Within rev-vdW-DF2//r²SCAN+rVV10, the etch step (*O)3Si(OH) + HF(g) + H2O(g) → (*O)2SiF(OH) + *OH + H2O(g) (HF breaking the Si-O back bond, with H2O as the proton's relay) on silanol-terminated alpha-cristobalite SiO₂ (101) surface, 4.9 OH nm⁻², all single silanols (surface unit cell of 1.63 nm²) (remark: not checked against measurements; a better way to the gas may need less) is found to have a desorption energy of the gaseous reaction product of 0.48 eV. The reaction GeH4(g) + Cl* → GeH3* + HCl(g) (exchange with a surface group; the two bonds swap partners) at a surface Si atom on Si(001) surface with a 2×1 surface unit cell and Cl termination (surface cell area 2.36 nm²) was studied in ωB97M-V//r²SCAN+rVV10 (remark: not checked against measurements; includes a rearrangement after desorption), where its energy cost of desorbing the gaseous product from the surface equals -0.08 eV.